According to PW91, NiCoSi4 (space group R-3m) ([0001] axis strained uniaxially by +3%) has a volume of 13.4 Å³/atom. According to DFT-PBEsol, Sn4PbS5 (space group I4/mmm) has a ΔH_f of -0.47 eV/atom. At the DFT (LDA) level, Rh3Pb2S2 (space group R-3m) shows a volume of 18.3 Å³/atom. At the PET-OMat-S (machine-learned potential) level, Al3Ru3Ni (space group Cm) shows a volume of 13.3 Å³/atom.